DFT results

Q: What does HSE06 give for F on O's site next to In on Hf's site in monoclinic HfO2 (P21/c) (charge +1, spin 1/2, on the O site with 3 Hf at a mean 2.08 Å, about C1 symmetry, nucleus: O with 2 Hf at 2.04 to 2.10 Å and 1 In at 2.09 Å, 2.81 Å from the atom with the most spin)?
A: The isotropic ¹⁷O hyperfine coupling a is -4.45 MHz, the axial ¹⁷O hyperfine coupling b (A∥ = a + 2b) is -5.00 MHz, the quadrupole coupling eQVzz/h of ¹⁷O is -2.50 MHz, the field-gradient asymmetry η is 0.45, the net spin on the atom (in its Voronoi cell) is 0.026 electrons and the net s spin on the atom (in its PAW sphere) is 0.001 electrons.